GaBP<sub>2</sub> in No. 115, Si substituting for P, site fraction 1/16 by HSE06 => computed largest E<sub>g</sub> near the Fermi energy 0.462 eV, computed gap between the highest occupied and lowest unoccupied levels 0.000 eV
LaYPd2In4 in Amm2, (010) surface, 9.1 Å film by r2SCAN (remark: doubtful) => density of electronic states g(E) within roughly 0.2 eV on either side of the Fermi level 0.498 states/eV per atom
Y<sub>4</sub>Ni<sub>2</sub>Ru<sub>2</sub>Ga in No. 8 by mBEEF => computed electronic band gap 0.00 eV
AlB2-type HfB<sub>2</sub>, Pd substituting for Hf, site fraction 1/8 by PBEsol => density of electronic states g(E) within roughly 0.4 eV on either side of the Fermi level 0.167 states/eV per atom
Ba<sub>2</sub>Zn<sub>4</sub>AlSn<sub>3</sub> in No. 115 by r2SCAN => density of electronic states g(E) within roughly 0.4 eV on either side of the Fermi level 0.279 states/eV per atom
Nb<sub>4</sub>NiAs in No. 124 by MACE-MPA-0 (machine-learned potential) => G<sub>Hill</sub> 66.08 GPa, modulus of elasticity (Hill average) 178.0 GPa, elastic tensor component C<sub>11</sub> 262.9 GPa, elastic tensor component C<sub>12</sub> 157.9 GPa, elastic tensor component C<sub>13</sub> 155.6 GPa, elastic tensor component C<sub>33</sub> 278.4 GPa
Co2AlSi in P4/mmm by r2SCAN => K<sub>0</sub> 217 GPa
SiO2 in Fd-3m by HSE06 => conduction-band effective mass 0.60 m₀ [measured: SiO2 (amorphous): electron mass 0.5 m_e (film, tunnelling effective mass, thermally grown thin oxide, Fowler-Nordheim tunnelling)]
monoclinic potassium chloroaurate (001) in P21/c, 6.0 Å thick by HSE03 => IP 7.52 eV
Zr<sub>3</sub>Pd<sub>3</sub>NiAs<sub>4</sub> in No. 6 by r2SCAN => density of electronic states g(E) within roughly 0.4 eV on either side of the Fermi level 0.277 states/eV per atom
IrCo4 in I4/m by TASK => density of electronic states g(E) within roughly 0.2 eV on either side of the Fermi level 0.903 states/eV per atom, DOS spin polarization near E<sub>F</sub> -73.40 %, largest on-site spin moment 2.026 μ_B
ordered Zr<sub>0.625</sub>Ti<sub>0.375</sub>N in No. 35, Ta substituting for Zr (site 1 of 4), site fraction 1/10 by optPBE-vdW (remark: doubtful: it includes the strain energy of another functional's geometry) => substitution energy 1.43 eV